| crystal | symmetry | system | theory | remark | result |
|---|---|---|---|---|---|
| Sn4Pt(1 1 0) | Ccce | t_film = 8.4 Å | PBEsol | - | mean distance to the nearest neighbour 2.690 Å; distance between the film's outermost nuclei 7.389 Å; shortest distance between two atoms 2.666 Å |
| La5Pb3 | P63/mcm | Sr substituting for La (8-fold site), 1 in 20 | PBE | - | density of states within about 0.4 eV of the Fermi level 1.030 states/eV per atom |
| Sn2S3Se | P3m1 | neutral S-on-Sn antisite (site 2 of 4), 36-atom cell, from the pure elements | PBE+D3(BJ) | - | defect formation energy 2.22 eV |
| GaAl2As3 | I-4m2 | (100) surface, 8.0 Å film | PET-OMat-S (machine-learned potential) | - | surface energy 0.66 J/m2 |
| SnGeSi10 | P1 | neutral interstitial hydrogen, 24 atoms per supercell, pure elements as reference | PBE | - | defect formation energy 1.25 eV |
| ordered Hf0.5Zr0.5O2 | I4_1/a | neutral zirconium vacancy, calculated in a cell of 24 atoms | PBEsol | doubtful: the cell isn't fully relaxed | net spin moment of the cell 4.001 μB; largest spin moment on one atom 0.596 μB |
| Al5GaN6 | P31m | C substituting for N (site 2 of 3), 16.7% C | r2SCAN+D3(BJ) | - | net spin moment of the cell 1 μB; largest spin moment on one atom 0.194 μB |
| ordered FeS0.5Se0.5 | P4mm | two-dimensional crystal, 3-layer-thick film | r²SCAN | doubtful | density of states within about 0.2 eV of the Fermi level 0.569 states/eV per atom |
| Pt3SSe5 | P31m | two-dimensional crystal, 2-layer-thick film | PBE | doubtful | electron affinity 4.74 eV |
| ordered Sn0.75Ge0.25C | - | two-dimensional crystal | PBE+D3(BJ) | - | ionization energy 4.59 eV |
| NbS2 | - | neutral Nb vacancy in a sheet, 36-atom cell | LDA | doubtful | density of states within about 0.4 eV of the Fermi level 0.649 states/eV per atom |
| CdMgCa2N2I2 | Cmm2 | - | PET-OMat-S (machine-learned potential) | - | energy of formation -0.72 eV/atom |
| B20 AlPt(0 0 1) | - | t_film = 9.8 Å | PBE | - | mean distance to the nearest neighbour 2.565 Å; distance between the film's outermost nuclei 8.078 Å; shortest distance between two atoms 2.529 Å |
| PdCo3GeSi3 | R3 | antimony replacing germanium, 1/4 substitution | r²SCAN | - | substitution energy 1.54 eV |
| ordered In0.5Ga0.5As(0 1 0) | Cm | t_film = 4.1 Å | r2SCAN+D3(BJ) | - | ionization energy 5.36 eV |
| TiSe | - | (100) surface slab, ~10 Å thick, outermost Se replaced by S | PBE | - | work function 4.70 eV |
| GaIn2As3 | - | (11-20) surface slab, ~11 Å slab cut parallel to the {110} planes of the cubic parent structure | optB86b-vdW | - | ionization energy 5.01 eV |
| cubic BP(1 1 0) | - | t_film = 9.6 Å | r²SCAN | - | electron affinity 5.04 eV |
| NbNaO3(11-20) | R3c | t_film = 8.1 Å | PBE | doubtful: it includes the strain energy of another functional's geometry | surface energy 0.92 J/m2 |
| Zn3SSe2 | P6_3mc | iodine replacing selenium (site 1 of 2), doped with 8.33% iodine | PBE | - | lattice constant a 4.021 Å; lattice constant c 19.87 Å; mean distance from the doped site to its 4 nearest neighbours 2.850 Å; change in volume per atom 3.289 % |
| rock-salt HfN | - | - | optB88-vdW | - | density of states within about 0.4 eV of the Fermi level 0.297 states/eV per atom |
| Al5PAs3Sb(11-20) | R3m | t_film = 4.0 Å | PBE+D3(BJ) | - | electron affinity 3.67 eV |
| ZrHfSi2O8 | I-4 | - | r²SCAN | - | computed widest gap near the Fermi level 4.820 eV; computed gap between filled and empty levels 4.820 eV |
| δ-WN | - | neutral tungsten vacancy, calculated in a cell of 36 atoms | r2SCAN+SOC | - | density of states within about 0.4 eV of the Fermi level 0.425 states/eV per atom |